We ran PBEsol on r²SCAN geometries on Cd diffusing by the vacancy mechanism in Si2 Ti1 in Fddd (Si sublattice, paired with V_Si, lattice parameters a < b < c, rich limits at the elemental references or the onset of spontaneous vacancy formation, other compounds not considered) (remark: the same calculation in r2SCAN missed its lab check; diffusion in real samples may be far faster) and found that its activation energy for diffusion including vacancy formation in the titanium-rich limit is 2.44 eV and its activation energy for diffusion including vacancy formation in the silicon-rich limit is 3.45 eV.